Simulation summary

At the PBEsol on r²SCAN+rVV10 geometries level, rutile TiO2 ((101) film at -2% biaxial strain, space group P21/c, the ideal rutile cell's axes) (remark: not checked against measurements) shows a mean Born effective charge Z*aa of Ti of 6.49 e, a mean Born effective charge Z*bb of Ti of 6.38 e, an average Born effective charge of Ti along the c axis of 7.56 e, a mean Born effective charge Z*aa of O of -3.24 e, a mean Born effective charge Z*bb of O of -3.19 e and an average Born effective charge of O along the c axis of -3.78 e.

According to PBEsol on r²SCAN+rVV10 geometries, perovskite SrTiO3:Hf (7 Hf_Ti per 8 f.u.) (one quasi-random cell, stress-free, space group P-1, pseudocubic axes a ≤ b ≤ c) (remark: not checked against measurements) has a mean Born effective charge Z*aa of Ti of 6.26 e, a mean Born effective charge Z*bb of Ti of 6.19 e, an average Born effective charge of Ti along the c axis of 6.29 e, a mean Born effective charge Z*aa of O of -2.79 e, a mean Born effective charge Z*bb of O of -2.80 e and an average Born effective charge of O along the c axis of -2.81 e.

At the PBEsol on r²SCAN+rVV10 geometries level, (La, Al) co-substituted perovskite SrTiO3 (2 La on Sr sites and 2 Al on Ti sites per 8 formula units) (one quasi-random cell, stress-free, space group Amm2, pseudocubic axes a ≤ b ≤ c) (remark: not checked against measurements) shows a mean Born effective charge Z*aa of Ti of 6.99 e, a mean Born effective charge Z*bb of Ti of 6.52 e, an average Born effective charge of Ti along the c axis of 6.52 e, a mean Born effective charge Z*aa of Al of 3.01 e, a mean Born effective charge Z*bb of Al of 3.89 e and an average Born effective charge of Al along the c axis of 3.89 e.

According to PBEsol on r²SCAN+rVV10 geometries, perovskite SrTiO3 with 4 Ba for Sr in 8 formula units (one quasi-random cell, (001) film at +1% biaxial strain, space group Ama2, pseudocubic axes a ≤ b) (remark: not checked against measurements; for one orientation of the dopants) has a mean Born effective charge Z*aa of Ti of 6.21 e, a mean Born effective charge Z*bb of Ti of 6.21 e, an average Born effective charge of Ti along the c axis of 7.06 e, a mean Born effective charge Z*aa of O of -2.97 e, a mean Born effective charge Z*bb of O of -2.97 e and an average Born effective charge of O along the c axis of -3.24 e.

According to PBEsol on r²SCAN+rVV10 geometries, rutile-structured TiO2 with 2 yttrium substituted for titanium and 2 interstitially incorporated lithium per 8 formula units (lowest arrangement found, stress-free, space group Ima2, the ideal rutile cell's axes a ≤ b) (remark: not checked against measurements) has a mean Born effective charge Z*aa of Ti of 5.21 e, a mean Born effective charge Z*bb of Ti of 5.21 e, an average Born effective charge of Ti along the c axis of 5.74 e, a mean Born effective charge Z*aa of Y of 4.10 e, a mean Born effective charge Z*bb of Y of 4.10 e and an average Born effective charge of Y along the c axis of 4.85 e.

At the PBEsol on r²SCAN+rVV10 geometries level, perovskite SrTiO3:Zr (1 Zr_Ti per 4 f.u.) ((110) film clamped to the lattice of SrRuO3, space group P1, pseudocubic axes a ≤ b) (remark: not checked against measurements; for one orientation of the dopants) shows a mean Born effective charge Z*aa of Ti of 6.57 e, a mean Born effective charge Z*bb of Ti of 6.60 e, an average Born effective charge of Ti along the c axis of 6.71 e, a mean Born effective charge Z*aa of O of -3.03 e, a mean Born effective charge Z*bb of O of -3.03 e and an average Born effective charge of O along the c axis of -3.08 e.

According to PBEsol on r²SCAN+rVV10 geometries, perovskite SrTiO3 with 1 Y for Sr and 1 Al for Ti in 8 formula units (one quasi-random cell, stress-free, space group P1, pseudocubic axes a ≤ b ≤ c) (remark: not checked against measurements) has a mean Born effective charge Z*aa of Ti of 6.80 e, a mean Born effective charge Z*bb of Ti of 6.79 e, an average Born effective charge of Ti along the c axis of 6.49 e, a mean Born effective charge Z*aa of Al of 3.91 e, a mean Born effective charge Z*bb of Al of 3.92 e and an average Born effective charge of Al along the c axis of 3.98 e.

At the PBEsol on r²SCAN+rVV10 geometries level, Sn-doped rutile TiO2 (1 Sn replacing Ti in 8 formula units) ((101) film clamped to the lattice of IrO2, space group P-1, the ideal rutile cell's axes) (remark: not checked against measurements; for one orientation of the dopants) shows a mean Born effective charge Z*aa of Ti of 6.39 e, a mean Born effective charge Z*bb of Ti of 6.08 e, an average Born effective charge of Ti along the c axis of 7.39 e, a mean Born effective charge Z*aa of Sn of 4.82 e, a mean Born effective charge Z*bb of Sn of 4.69 e and an average Born effective charge of Sn along the c axis of 5.24 e.

According to PBEsol on r²SCAN+rVV10 geometries, perovskite SrTiO3:Ba (1 Ba_Sr per 4 f.u.) ((111) film at 0% biaxial strain, space group Pm, pseudocubic axes a ≤ b ≤ c) (remark: not checked against measurements; for one orientation of the dopants) has a mean Born effective charge Z*aa of Ti of 7.00 e, a mean Born effective charge Z*bb of Ti of 6.87 e, an average Born effective charge of Ti along the c axis of 6.87 e, a mean Born effective charge Z*aa of O of -3.20 e, a mean Born effective charge Z*bb of O of -3.16 e and an average Born effective charge of O along the c axis of -3.16 e.

According to PBEsol on r²SCAN+rVV10 geometries, perovskite SrTiO3:Ba (3 Ba_Sr per 4 f.u.) (lowest arrangement found, (110) film at -2% biaxial strain, space group Pmm2, pseudocubic axes a ≤ b) (remark: not checked against measurements; for one orientation of the dopants) has a mean Born effective charge Z*aa of Ti of 6.41 e, a mean Born effective charge Z*bb of Ti of 6.41 e, an average Born effective charge of Ti along the c axis of 7.12 e, a mean Born effective charge Z*aa of O of -3.06 e, a mean Born effective charge Z*bb of O of -3.06 e and an average Born effective charge of O along the c axis of -3.28 e.

According to PBEsol on r²SCAN+rVV10 geometries, a rutile cell of 16 TiO2 formula units with 2 Ti replaced with Gd and 1 O atom removed (lowest arrangement found, stress-free, space group P1, the ideal rutile cell's axes a ≤ b) (remark: not checked against measurements; the rutile cell is partly reconstructed; the rutile cell can't hold a distortion that may lower it) has a mean Born effective charge Z*aa of Ti of 5.64 e, a mean Born effective charge Z*bb of Ti of 5.55 e, an average Born effective charge of Ti along the c axis of 6.59 e, a mean Born effective charge Z*aa of Gd of 4.09 e, a mean Born effective charge Z*bb of Gd of 4.17 e and an average Born effective charge of Gd along the c axis of 4.89 e.

According to PBEsol on r²SCAN+rVV10 geometries, the 8-formula-unit anatase TiO2 cell containing 2 substitutional Sc_Ti and 2 interstitial H_i (lowest arrangement found, stress-free, space group P-1, the ideal anatase cell's axes a ≤ b) (remark: not checked against measurements) has a mean Born effective charge Z*aa of Ti of 5.77 e, a mean Born effective charge Z*bb of Ti of 6.35 e, an average Born effective charge of Ti along the c axis of 4.83 e, a mean Born effective charge Z*aa of Sc of 3.94 e, a mean Born effective charge Z*bb of Sc of 4.59 e and an average Born effective charge of Sc along the c axis of 4.49 e.